Calculated properties

When a surface Ni atom (bonded to 6 Al and 3 Ni, and to S of the adsorbate; 0.1 Å below the adsorbate-free surface's top heavy atom) beside intact adsorbed SO2 on clean NiAl(110) surface (θ = 1.08 nm⁻²) is calculated with r²SCAN+rVV10, the shortest Ni-Al bond distance is 2.35 Å, the Ni-Al bond length (max) is 2.69 Å, the Ni-Ni bond length (min) is 2.69 Å, the d_max(Ni–Ni) is 2.78 Å and the substrate–adsorbate bond distance d(Ni–S) is 2.15 Å.